Within HSE06 on r2SCAN geometries, an O atom (bonded to 3 In and 1 Zn; 2.70 Å from the defect) at interstitial H (charge +1; as a hydroxyl; nearest metals Zn at 2.4 Å, Zn at 2.5 Å, In at 2.6 Å, In at 2.8 Å and Ga at 3.3 Å) in amorphous InGaZnO4 quenched at 3 K/ps (remark: such values missed their lab check; a learned potential made the glass) is found to have a ¹⁷O quadrupole coupling C_Q (eQV_zz/h) of -1.99 MHz.